First-principles data

Crystal; Space group; Method; Density of states within about 0.2 eV of the Fermi level [states/eV per atom]; Mean Fermi velocity [10⁵ m/s]
RhIrHf2; Fm-3m, #225; HSE06; 0.613; 5.779